Computed values

Calculations on a (001) film of CaIn2Ir4Ge4 (ca. 13 Å thick, in the ordered crystal's own setting, outermost Ge sites occupied by Si) with DFT (PBEsol) yield a nearest-neighbor distance averaged over all atoms of 2.484 Å, a geometric thickness (center to center of the outermost atoms) of 11.98 Å and a separation between a replacement atom and the closest atom in the rest of the thin film of 2.368 Å.

With r2SCAN meta-GGA, we obtain for a (100)-oriented surface of KAuCl2 in C2/m, no. 12 (12.2 Å thick film) a nearest-neighbor distance averaged over all atoms of 2.477 Å, a vertical distance between the film's topmost and bottommost nuclei of 9.758 Å and a closest atom–atom distance of 2.270 Å.

Calculations on the (010) surface of Sn5HgSe6 in C2/m (12.5 Å film) with DFT (PBEsol) yield a nearest-neighbor distance averaged over all atoms of 2.727 Å, a vertical distance between the film's topmost and bottommost nuclei of 10.67 Å and a closest atom–atom distance of 2.522 Å.

Calculations on a (110)-oriented surface of Sc6N5 in C2/m, no. 12 (9.1 Å thick film) with r2SCAN meta-GGA yield a nearest-neighbor distance averaged over all atoms of 2.110 Å, a vertical distance between the film's topmost and bottommost nuclei of 8.174 Å and a closest atom–atom distance of 2.029 Å.

Calculations on the (110) surface of Hf4VN4 in I4/m (19.5 Å film) with r2SCAN meta-GGA yield a nearest-neighbor distance averaged over all atoms of 2.138 Å, a vertical distance between the film's topmost and bottommost nuclei of 18.53 Å and a closest atom–atom distance of 2.058 Å.

With DFT (PBEsol), we obtain for a (001) film of indium(I) selenide (roughly 9 Å in thickness, outermost In sites occupied by Tl) a nearest-neighbor distance averaged over all atoms of 2.903 Å, a geometric thickness (center to center of the outermost atoms) of 8.162 Å and a separation between a replacement atom and the closest atom in the rest of the thin film of 2.893 Å.

With r2SCAN meta-GGA, we obtain for the (100) surface of AgCu6 in Immm (5.3 Å film) a nearest-neighbor distance averaged over all atoms of 2.462 Å, a vertical distance between the film's topmost and bottommost nuclei of 4.046 Å and a closest atom–atom distance of 2.411 Å.

Calculations on the (110) surface of MgSnN2 in I-42d (8.5 Å film) with HSE06 hybrid DFT yield a nearest-neighbor distance averaged over all atoms of 2.022 Å, a vertical distance between the film's topmost and bottommost nuclei of 6.943 Å and a closest atom–atom distance of 1.935 Å.

With DFT (PBEsol), we obtain for a (110) film of Ti4CuZn (roughly 10 Å in thickness, outermost Cu sites occupied by Au) a nearest-neighbor distance averaged over all atoms of 2.689 Å, a geometric thickness (center to center of the outermost atoms) of 8.194 Å and a separation between a replacement atom and the closest atom in the rest of the thin film of 2.674 Å.

With DFT (PBEsol), we obtain for a (100)-oriented surface of PrCoGe in P4/nmm, no. 129 (6.1 Å thick film) a nearest-neighbor distance averaged over all atoms of 2.478 Å, a vertical distance between the film's topmost and bottommost nuclei of 4.450 Å and a closest atom–atom distance of 2.333 Å.

Calculations on a (110)-oriented surface of Ti5WRu4 in P4/mmm, no. 123 (8.6 Å thick film) with r2SCAN meta-GGA yield a nearest-neighbor distance averaged over all atoms of 2.593 Å, a vertical distance between the film's topmost and bottommost nuclei of 6.518 Å and a closest atom–atom distance of 2.511 Å.

Calculations on a sheet of HfZrS2Se2 in Cm, no. 8 (2 monolayers) with HSE06+D3 yield a nearest-neighbor distance averaged over all atoms of 2.579 Å, a geometric thickness (center to center of the outermost atoms) of 9.441 Å and a mean layer spacing of 6.196 Å.

Calculations on the (11-20) surface of Ti2PtAgAl2 in P-6m2 (4.4 Å film) with r2SCAN meta-GGA yield a nearest-neighbor distance averaged over all atoms of 2.685 Å, a vertical distance between the film's topmost and bottommost nuclei of 2.856 Å and a closest atom–atom distance of 2.629 Å.

Calculations on the (11-20) surface of CaHgO2 in P63/mmc (8.9 Å film) with r2SCAN meta-GGA yield a nearest-neighbor distance averaged over all atoms of 2.046 Å, a vertical distance between the film's topmost and bottommost nuclei of 7.024 Å and a closest atom–atom distance of 1.956 Å.

Calculations on a (100)-oriented surface of CaMnF6 in C2/m, no. 12 (7.8 Å thick film) with HSE06 hybrid DFT yield a nearest-neighbor distance averaged over all atoms of 1.841 Å, a vertical distance between the film's topmost and bottommost nuclei of 7.737 Å and a closest atom–atom distance of 1.720 Å.

With r2SCAN meta-GGA, we obtain for the (001) surface of Ir8Pd in I4/mmm (7.7 Å film) a nearest-neighbor distance averaged over all atoms of 2.638 Å, a vertical distance between the film's topmost and bottommost nuclei of 5.862 Å and a closest atom–atom distance of 2.624 Å.

Calculations on the (110) surface of HfIrCoIn in F-43m (6.7 Å film) with DFT (PBEsol) yield a nearest-neighbor distance averaged over all atoms of 2.617 Å, a vertical distance between the film's topmost and bottommost nuclei of 5.078 Å and a closest atom–atom distance of 2.523 Å.

Calculations on a (11-20)-oriented surface of W2MoCrN4 in P-6m2, no. 187 (7.0 Å thick film) with r2SCAN meta-GGA yield a nearest-neighbor distance averaged over all atoms of 2.051 Å, a vertical distance between the film's topmost and bottommost nuclei of 5.593 Å and a closest atom–atom distance of 1.917 Å.

With r2SCAN meta-GGA, we obtain for a (0001)-oriented surface of Pt2In3 in P-3m1, no. 164 (11.1 Å thick film) a nearest-neighbor distance averaged over all atoms of 2.762 Å, a vertical distance between the film's topmost and bottommost nuclei of 9.469 Å and a closest atom–atom distance of 2.711 Å.

Calculations on a (100)-oriented surface of SrMg4Ga2 in Cmmm, no. 65 (6.8 Å thick film) with r2SCAN meta-GGA yield a nearest-neighbor distance averaged over all atoms of 2.784 Å, a vertical distance between the film's topmost and bottommost nuclei of 4.697 Å and a closest atom–atom distance of 2.476 Å.

With HSE06 hybrid DFT, we obtain for a (100)-oriented surface of CsCuS in Cmcm, no. 63 (10.5 Å thick film) a nearest-neighbor distance averaged over all atoms of 2.554 Å, a vertical distance between the film's topmost and bottommost nuclei of 8.436 Å and a closest atom–atom distance of 2.152 Å.

Calculations on a sheet of Bi3InSb2Te9 in Cm, no. 8 (layer number N = 1) with r²SCAN+D3(BJ) yield a nearest-neighbor distance averaged over all atoms of 3.014 Å, a geometric thickness (center to center of the outermost atoms) of 7.520 Å, an a of 4.320 Å and a unit-cell parameter b of 22.39 Å.

With r2SCAN meta-GGA, we obtain for a (010)-oriented surface of LaPd2Sn2 in C2/m, no. 12 (3.4 Å thick film) a nearest-neighbor distance averaged over all atoms of 2.791 Å, a vertical distance between the film's topmost and bottommost nuclei of 2.693 Å and a closest atom–atom distance of 2.666 Å.

With r2SCAN meta-GGA, we obtain for the (001) surface of TaV2Si6 in C222 (12.8 Å film) a nearest-neighbor distance averaged over all atoms of 2.481 Å, a vertical distance between the film's topmost and bottommost nuclei of 10.89 Å and a closest atom–atom distance of 2.420 Å.

With r2SCAN meta-GGA, we obtain for the (11-20) surface of Nb2AuC in R3m (6.2 Å film) a nearest-neighbor distance averaged over all atoms of 2.226 Å, a vertical distance between the film's topmost and bottommost nuclei of 4.631 Å and a closest atom–atom distance of 2.039 Å.

Calculations on a (100)-oriented surface of CaBiS2Cl in C2/m, no. 12 (19.7 Å thick film) with r2SCAN meta-GGA yield a nearest-neighbor distance averaged over all atoms of 2.646 Å, a vertical distance between the film's topmost and bottommost nuclei of 18.37 Å and a closest atom–atom distance of 2.450 Å.

Calculations on a (10-10)-oriented surface of Sc3Rh4Zn in R-3m, no. 166 (5.1 Å thick film) with r2SCAN meta-GGA yield a nearest-neighbor distance averaged over all atoms of 2.552 Å, a vertical distance between the film's topmost and bottommost nuclei of 4.020 Å and a closest atom–atom distance of 2.447 Å.

Calculations on the (010) surface of SrMn2F6 in C2/m (6.1 Å film) with HSE06 hybrid DFT (remark: not the ground state) yield a nearest-neighbor distance averaged over all atoms of 2.091 Å, a vertical distance between the film's topmost and bottommost nuclei of 4.920 Å and a closest atom–atom distance of 1.930 Å.

With r2SCAN meta-GGA, we obtain for the (100) surface of Ti2NbZn in I4/mmm (7.9 Å film) a nearest-neighbor distance averaged over all atoms of 2.738 Å, a vertical distance between the film's topmost and bottommost nuclei of 5.892 Å and a closest atom–atom distance of 2.696 Å.

Calculations on the (100) surface of TiPtPdAu in I-4m2 (7.9 Å film) with r2SCAN meta-GGA yield a nearest-neighbor distance averaged over all atoms of 2.671 Å, a vertical distance between the film's topmost and bottommost nuclei of 6.241 Å and a closest atom–atom distance of 2.570 Å.

With DFT (PBEsol), we obtain for a (101)-oriented surface of Li4SSe in P4/mmm, no. 123 (13.4 Å thick film) a nearest-neighbor distance averaged over all atoms of 2.482 Å, a vertical distance between the film's topmost and bottommost nuclei of 11.51 Å and a closest atom–atom distance of 2.415 Å.

Calculations on a (10-10)-oriented surface of NbCu2 in P6/mmm, no. 191 (11.0 Å thick film) with r2SCAN meta-GGA yield a nearest-neighbor distance averaged over all atoms of 2.501 Å, a vertical distance between the film's topmost and bottommost nuclei of 9.851 Å and a closest atom–atom distance of 2.459 Å.